{"formula": "boron nitride", "case": "2D form, isotropic in-plane strain of +1.6%", "xc": "PW91", "E_strained − E_unstrained [meV/atom]": 14.78, "mean in-plane stress (σ_xx + σ_yy)/2 (negative in compression) [N/m]": 5.260}
{"formula": "Hf₄NbN₅", "sg": "#139", "case": "+2.4% equibiaxial strain in (100), other strain components zero", "xc": "PBE", "E_strained − E_unstrained [meV/atom]": 24.21, "average in-plane stress (tensile positive) [GPa]": 13.45}
{"formula": "Sc3AlN4", "sg": "Cmmm", "case": "+0.8% biaxial strain in the (001) plane", "xc": "PET-OMAD-S (machine-learned potential)", "E_strained − E_unstrained [meV/atom]": 1.987, "average in-plane stress (tensile positive) [GPa]": 3.752}
{"formula": "Li₂CdMn₃O₈", "sg": "#166", "case": "+3% biaxial strain parallel to (112̄0)", "xc": "MACE-MPA-0 (machine-learned potential)", "E_strained − E_unstrained [meV/atom]": 11.91, "average in-plane stress (tensile positive) [GPa]": 5.167}
{"formula": "PtNi₃AuZn₃", "sg": "#115", "case": "+1.6% biaxial strain parallel to (100)", "xc": "PET-OMat-S (machine-learned potential)", "E_strained − E_unstrained [meV/atom]": 2.617, "average in-plane stress (tensile positive) [GPa]": 1.881}
{"formula": "ordered Mg₀.₅Zn₀.₅GeO₃", "sg": "#146", "case": "-2% biaxial strain parallel to (0001)", "xc": "rigid-ion Morse (force field)", "E_strained − E_unstrained [meV/atom]": 12.26, "average in-plane stress (tensile positive) [GPa]": -10.26}
{"formula": "kesterite-type Cu₂HgSnSe₄", "case": "+1% biaxial strain parallel to (001)", "xc": "PBE", "E_strained − E_unstrained [meV/atom]": 0.789, "average in-plane stress (tensile positive) [GPa]": 0.527}
{"formula": "ordered Hf₀.₅Zr₀.₅N", "sg": "#12", "case": "+3% [001] uniaxial strain", "xc": "PET-MAD-S 1.6 (machine-learned potential)", "E_strained − E_unstrained [meV/atom]": 13.97, "uniaxial stress σ (positive in tension) [GPa]": 12.26}
{"formula": "ordered Mg₀.₂₅Cd₀.₂₅Zn₀.₅S", "sg": "#156", "case": "-1% biaxial strain parallel to (0001)", "xc": "r2SCAN", "E_strained − E_unstrained [meV/atom]": 1.647, "average in-plane stress (tensile positive) [GPa]": -1.229}
{"formula": "ordered Ba₀.₅Sr₀.₅NbO₃", "sg": "#123", "case": "-2.25% biaxial strain parallel to (001)", "xc": "BLYP", "remark": "doubtful: it includes the strain energy of another functional's geometry", "E_strained − E_unstrained [meV/atom]": 49.50}
{"formula": "TiSnF₈", "case": "2D form, isotropic in-plane strain of -1%", "xc": "PBE", "E_strained − E_unstrained [meV/atom]": 2.499, "mean in-plane stress (σ_xx + σ_yy)/2 (negative in compression) [N/m]": -1.145}
{"formula": "In₅Sb₄Bi", "sg": "#160", "case": "+0.75% [0001] uniaxial strain", "xc": "PBEsol", "E_strained − E_unstrained [meV/atom]": 0.399, "uniaxial stress σ (positive in tension) [GPa]": 0.471}
{"formula": "ordered MnSe₀.₇₅Te₀.₂₅", "case": "2D form, uniaxial strain of +1.5% parallel to the shortest primitive vector, no Poisson relaxation", "xc": "SevenNet-0 (machine-learned potential)", "E_strained − E_unstrained [meV/atom]": 0.880, "uniaxial stress (tension positive) [N/m]": 0.568}
{"formula": "L11 PtCu", "case": "-1% [0001] uniaxial strain", "xc": "PET-OMat-S (machine-learned potential)", "E_strained − E_unstrained [meV/atom]": 1.052, "uniaxial stress σ (positive in tension) [GPa]": -2.356}
{"formula": "ordered Sc₀.₅Al₀.₅N", "sg": "#12", "case": "uniaxial [001] strain of -3%, laterally clamped", "xc": "PBE", "E_strained − E_unstrained [meV/atom]": 12.31, "uniaxial stress σ (positive in tension) [GPa]": -13.49}
{"formula": "Ba2TiSnO6", "sg": "P4mm", "case": "+1% biaxial strain in the (001) plane, other dimensions held", "xc": "PET-MAD-S 1.6 (machine-learned potential)", "E_strained − E_unstrained [meV/atom]": 3.151, "average in-plane stress (tensile positive) [GPa]": 3.623}
{"formula": "LaTa₃O₉", "sg": "#12", "case": "uniaxial [001] strain of +1.6%, laterally clamped", "xc": "PBEsol", "E_strained − E_unstrained [meV/atom]": 3.345, "uniaxial stress σ (positive in tension) [GPa]": 5.105}
{"formula": "cadmium monosulfide", "sg": "#194", "case": "-1% [112̄0] uniaxial strain", "xc": "PBEsol", "E_strained − E_unstrained [meV/atom]": 0.471, "uniaxial stress σ (positive in tension) [GPa]": -0.670}
{"formula": "ordered Mn₂Ga₀.₅Al₀.₅B₂", "sg": "#65", "case": "+2% biaxial strain parallel to (010)", "xc": "PBEsol", "remark": "doubtful", "E_strained − E_unstrained [meV/atom]": 8.457}
{"formula": "Pb₄SnSe₅", "sg": "#139", "case": "+1% biaxial strain parallel to (001)", "xc": "GFN1-xTB (tight binding)", "E_strained − E_unstrained [meV/atom]": 4.262, "average in-plane stress (tensile positive) [GPa]": 2.715}
{"formula": "CsSnCl₂Br", "sg": "#123", "case": "+3% biaxial strain parallel to (001)", "xc": "PBEsol", "E_strained − E_unstrained [meV/atom]": 12.03, "average in-plane stress (tensile positive) [GPa]": 1.621}
{"formula": "Fe₂CoNi", "sg": "#123", "case": "-0.75% [100] uniaxial strain", "xc": "LDA", "remark": "doubtful: it includes the strain energy of another functional's geometry", "E_strained − E_unstrained [meV/atom]": -1.436}
{"formula": "Sr4ZrTi3O12", "sg": "Pmmm", "case": "-0.5% biaxial strain in the (010) plane", "xc": "rigid-ion Morse (force field)", "E_strained − E_unstrained [meV/atom]": 0.693, "average in-plane stress (tensile positive) [GPa]": -1.769}
{"formula": "ordered Cd₀.₅Zn₀.₅O", "sg": "#8", "case": "-1.5% biaxial strain parallel to (001)", "xc": "r2SCAN", "E_strained − E_unstrained [meV/atom]": 2.494, "average in-plane stress (tensile positive) [GPa]": -1.871}
{"formula": "spinel ZnNi₂O₄", "case": "+3.6% biaxial strain parallel to (111)", "xc": "PBE", "remark": "doubtful", "E_strained − E_unstrained [meV/atom]": 22.01}
{"formula": "Ga₃P₂Sb", "sg": "#119", "case": "-4.5% biaxial strain parallel to (110)", "xc": "PBE", "E_strained − E_unstrained [meV/atom]": 36.49, "average in-plane stress (tensile positive) [GPa]": -5.838}
{"formula": "nickel tungsten oxide", "sg": "#13", "case": "-1.5% [001] uniaxial strain", "xc": "PET-OMat-S (machine-learned potential)", "E_strained − E_unstrained [meV/atom]": 1.751, "uniaxial stress σ (positive in tension) [GPa]": -3.322}
{"formula": "zinc metasilicate", "sg": "#72", "case": "+2% biaxial strain parallel to (100)", "xc": "MACE-MPA-0 (machine-learned potential)", "E_strained − E_unstrained [meV/atom]": 5.495, "average in-plane stress (tensile positive) [GPa]": 3.067}
{"formula": "rock-salt caesium chloride", "sg": "#225", "case": "+0.5% [111] uniaxial strain", "xc": "PBE", "E_strained − E_unstrained [meV/atom]": 0.045, "uniaxial stress σ (positive in tension) [GPa]": 0.067}
{"formula": "AlBN2", "sg": "P3m1", "case": "-1.6% biaxial strain in the (0001) plane", "xc": "SevenNet-l3i5 (machine-learned potential)", "E_strained − E_unstrained [meV/atom]": 7.165, "average in-plane stress (tensile positive) [GPa]": -8.923}
{"formula": "NbVNi₆", "sg": "#12", "case": "+2% [001] uniaxial strain", "xc": "MACE-MPA-0 (machine-learned potential)", "E_strained − E_unstrained [meV/atom]": 2.767, "uniaxial stress σ (positive in tension) [GPa]": 3.853}
{"formula": "TiWO5", "sg": "Pmn21", "case": "-1% biaxial strain in the (010) plane", "xc": "PET-OMat-S (machine-learned potential)", "E_strained − E_unstrained [meV/atom]": 3.328, "average in-plane stress (tensile positive) [GPa]": -3.929}